DFT results

* MoSSe (space group Pnnm, orthorhombic), two-dimensional structure, 1 layer: MVS electron affinity (EA) 4.20 eV
* YbCeSe3 (space group Cmcm), (100) surface, 6.0 Å film: r2SCAN meta-GGA (remark: 4f levels left out) calculated electronic band gap 0.33 eV
* Fe2P2O7 (space group C2/m, monoclinic), silicon-on-phosphorus substitution, 1 in 6: DFT (PBEsol) (remark: doubtful: the cells may differ in a second way, such as a distortion that only some of them made, so their differences needn't come from the stated change) calculated largest energy gap near the Fermi level 0.498 eV, calculated energy of the lowest unoccupied state relative to the highest occupied state 0.000 eV
* Sc5RuPd4 (space group P4/mmm), (110) surface, 6.9 Å film: vdW-DF-C09 (remark: doubtful) DOS near E_F (about ±0.2 eV) 0.749 states/eV per atom
* CuGeO3(010) surface (space group P2_1/c, monoclinic), 6.8 Å film: HSE06 hybrid DFT γ_surf 0.94 J m⁻²
* ScTeSe (space group Cmcm, orthorhombic): DFT-LDA calculated electronic band gap 0.00 eV
* HfTiNbPd (space group P4mm), (110) surface, 11.5 Å film: HSE06 hybrid DFT DOS near E_F (about ±0.2 eV) 0.811 states/eV per atom
* MgSc5Pt4(101) surface (space group P4/mmm, tetragonal), 9.8 Å film: r2SCAN meta-GGA DOS near E_F (about ±0.2 eV) 0.749 states/eV per atom
* Cu3ScIn2O6 (space group C2/m, monoclinic): LAK electron effective mass m* 0.62 m_0
* Ir2NiO6 (space group P42/mnm), (100) surface, 6.6 Å film: BEEF-vdW net spin moment 0.24 Bohr magnetons per atom
* SrScSn(100) surface (space group P4/nmm, tetragonal), 9.5 Å film: DFT (PBEsol) DOS near E_F (about ±0.2 eV) 1.447 states/eV per atom
* PbCdSn2Te4 (space group P-1, triclinic): r2SCAN meta-GGA (remark: doubtful: the cell's symmetry or starting geometry may have kept it from a lower structure) lattice constant a 4.498 Å, b-axis length 7.722 Å, cell length c 7.795 Å